Calculated properties

tantalum disilicide in P6222, no. 180, Ir substituting for Ta (Ir_{Ta}); RPBE on r²SCAN geometries (remark: not checked against measurements); defect formation energy of dissolved Ir, chemical potentials fixed by bulk Ir and bulk Ta 1.24 eV